First-principles data

Compound & Symmetry & Method & Result \\
\hline
ZnHfF6 & R-3 & r²SCAN & magnetic moment 0.0 μ_B/atom \\
lithium cobalt titanium oxide Li2CoTiO4 & P2/c & r²SCAN+U & formation enthalpy -2.4 eV atom⁻¹ \\
cesium lithium fluoride CsLiF2 & Ima2 & r²SCAN & formation enthalpy -3.0 eV atom⁻¹ \\
La-Pt-Zn compound La3Pt4Zn4 & Immm & GGA-PBE & bulk modulus B 93 GPa \\
Cs2Li2GeO4 & P-1 & r²SCAN & mass density 4.59 g/cm³; energy above the lowest-energy combination of other phases -23 meV/atom; cohesive energy Ec 4.17 eV atom⁻¹ \\
hafnium titanium sulfide HfTiS2 & P-6m2 & r²SCAN & bulk modulus B 152 GPa \\
CsFe2O3Cl & P6322 & GGA-PBE & formation enthalpy -1.4 eV atom⁻¹ \\
TiMoNi2B2 & P21/m & r²SCAN & formation enthalpy -0.6 eV atom⁻¹ \\
calcium cobalt iron oxide Ca3Co3Fe2O12 & Ia-3d & r²SCAN+U & formation enthalpy -1.9 eV atom⁻¹ \\
thallium lutetium selenide TlLuSe2 & P-3m1 & r²SCAN+rVV10 & magnetic moment 0.0 μ_B/atom \\
Ba-Ca-Sn compound BaCaSn & P-62m & r²SCAN & mean atomic volume 38 Å³/atom \\
barium nickel phosphide BaNiP2 & Pmma & HSE & calculated lowest direct bandgap 1.28 eV \\